LDA gives C<sub>24</sub>H<sub>12</sub>B<sub>2</sub>N<sub>4</sub>S<sub>4</sub> in P-1, No. 2 (remark: without LO-TO splitting) a highest phonon wavenumber at q = 0 (without LO–TO splitting) of 3162 cm^-1.

LDA gives SrGeS2 in P4/mmm (remark: without LO-TO splitting) a highest phonon wavenumber at q = 0 (without LO–TO splitting) of 294 cm^-1.